Computed values

* wurtzite ZnO with Be on 8.33% of the cation sites, (0001) film at +2% biaxial strain, one quasi-random Zn44Be4O48 cell, single domain: PBEsol (remark: the same calculation in r2SCAN+rVV10 missed its lab check) d$_{33}$,eff of a clamped film along the film normal 7.84 pm/V